Computed values

According to PBE, Cr6PAs5 in R32 has a density of states within about 0.4 eV of the Fermi energy of 0.669 states/eV per atom, a spin polarization around the Fermi energy of 21.03 % and a largest single-site spin moment (m_max) of 2.225 μ_B. According to HSE06@PBE, HfZrCl₈ in #3 (-0.75% biaxial strain parallel to (001)) has a computed energy gap of 5.19 eV.